* gaseous PMe2(tBu), name: (tert-butyl)dimethylphosphine: ωB97X-D3(BJ) Hirshfeld charge on the P atom 0.10 e, Hirshfeld charge on each methyl ligand -0.03 e, Hirshfeld charge on the tert-butyl ligand -0.03 e
* rutile SnO2, N_O–N_O center, charge 0, spin 1, about C2h symmetry, nucleus: N with 3 Sn at 2.10 to 2.11 Å, part of the defect and with the most spin, mean of 2 alike: DD-PBE0 on HSE06 geometries isotropic ¹⁴N hyperfine coupling a 15.2 MHz, axial ¹⁴N hyperfine coupling b (A∥ = a + 2b) 20.8 MHz, quadrupole coupling eQVzz/h of ¹⁴N 4.36 MHz, net spin on the atom (in its Voronoi cell) 0.937 electrons
* fluorinated (010)-oriented beta-phase Ga2O3, fluorine areal density 11.6×10¹⁴ cm⁻², ligand transfer F* + SiCl4 → Cl* + SiFCl3, which hands Cl to a top Ga atom (originally bonded to 3 F and 2 O), 1.37 nm² slab cell: ωB97M-V//r²SCAN+rVV10 (remark: not checked against measurements; the ligand ends on another atom; the surface is metastable, as it has a lower form) reaction energy (from the most strongly bound state found to the separated products) 0.77 eV
* TiN(111) slab capped by a complete O plane in place of the next N plane, with one O–H bond per three capping O atoms, Cl atom (in Cl5Si2; bonded to Si; one of 5 alike) of the adsorbed product of the step O-H* + Si2Cl6 → O-Si(SiCl3)Cl2* + HCl (SiCl3 = trichlorosilyl), surface coverage 1.08 nm⁻²: PBEsol ΔSCF on r²SCAN+rVV10 geometries (remark: its lab check passed, but had no case like this; an idealized termination; the product may have lower forms; the hole is probably overscreened in this small cell; a charge-transfer final state, so the main line may lie higher) core-level Cl 2p3/2 binding energy (from the Fermi level, calibrated to one measured line) 200.45 eV
* 2H-MoSe2 (space group P63/mmc) with Mn replacing 4.17% of the Mo atoms (6.7×10²⁰ cm⁻³), bulk vdW solid, neutral dopant array, undoped-host lattice parameters from r2SCAN+rVV10, site point group mm2, SOC off: r²SCAN on r²SCAN+rVV10 geometries (remark: not checked against measurements; another form is close in energy, and other methods may prefer it) shift on doping of the lowest level into which the conduction band edge splits (majority spin) -0.373 eV, spectral weight of the lowest level into which the conduction band edge splits (majority spin) 12 %, shift on doping of the second-lowest level into which the conduction band edge splits (majority spin) 0.004 eV, spectral weight of the second-lowest level into which the conduction band edge splits (majority spin) 36 %, shift on doping of the third-lowest level into which the conduction band edge splits (majority spin) 0.060 eV, spectral weight of the third-lowest level into which the conduction band edge splits (majority spin) 14 %
* amorphous In-Ga-Zn-O (In:Ga:Zn = 2:1:2), In atom (bonded to 6 O; 2.76 Å from the defect) at interstitial H (charge -1; as a hydroxyl; nearest metals In at 2.6 Å, Zn at 2.6 Å, Zn at 2.6 Å, In at 2.7 Å and In at 2.8 Å): LAK on r²SCAN geometries (remark: such values missed their lab check, which had only other elements; a learned potential made the glass; it may ionize in a larger cell; metals trap two of the electrons, and in HSE06 such forms are almost never as stable as charge +1) quadrupole coupling C_Q of ¹¹⁵In 198 MHz
* Si vacancy with added 3 H near the interface of Si4O5N2 on Si(001), depth in Si = 1.0 Å, relative to interface 1: r2SCAN (remark: one site in one model; its rebonding leaves an atom further out short of a bond; not checked against measurements) binding energy (positive if bound) relative to 3 free H atoms (charge +2 before and after) 7.85 eV
* Ge(100) slab with HCl uptake of 6.3 molecules per square nanometre, built from the bare p(2×2) surface with buckled dimers, removal of one surface atom as GeCl4(g), 1.28 nm² slab cell: r²SCAN+rVV10 (remark: not checked against measurements; a rebuilt layer, which a real surface needn't reach; an upper bound) removal energy (at the easiest site found, with any ligands taken from the surface) 3.63 eV
* CuAu-I Ga0.5Al0.5As, point defect B_i, ordered alloy: G₀W₀@r²SCAN + r²SCAN relaxation energies (remark: a lower state may be missing; a charge may not be stable; not converged with the cell's size; not checked against measurements) transition level above valence band (+1/0) 1.25 eV, transition level above valence band (0/-1) 1.38 eV
* aqueous Ti(OH)3-OTi(OH)3 + HF reaction (Ti–O cleavage, TiO2 cluster model), no further explicit waters, etchant at 1 mol/L, a path on which the metal first binds the new group: r²SCAN-D4/SMD//B3LYP-D4 (remark: this method missed its lab check; the change with temperature is unreliable; the metal has fewer neighbors than in many solids, so may react far more easily than its film; the metal may hold too few waters; ωB97M-V's barriers on metals are below measured ones; forms with a further bridge, which can be much lower, were left out) log10 of the Eyring rate per bond in s⁻¹ (80 °C, 1 mol/L of etchant) 3.2
* amorphous In-Ga-Zn-O (In:Ga:Zn = 2:1:3), O atom (bonded to 2 Ga and 2 Zn at 1.84 to 2.14 Å), sample 7, generated by quenching, no defect introduced: r2SCAN (remark: such values missed their lab check; a learned potential made the glass; the sign means little, as η is near 1) quadrupole coupling C_Q of ¹⁷O -2.73 MHz, field-gradient asymmetry η 0.93
* the aqueous cleavage of the Si-N bond of Si(NH2)2F-NHSiH3 (a cluster model of silicon nitride) by HF2⁻ with NH4⁺, 3 further explicit waters, etchant at 1 mol/L, its parts already together, an alternative to the lowest path found, associative path: ωB97M-V/C-PCM//B3LYP-D4 (remark: this method missed its lab check; ωB97M-V's Si-N barriers are far below those from measured etch rates) Gibbs energy barrier at 25 °C (largest rise from the reactants or any minimum reached first) 61.5 kJ/mol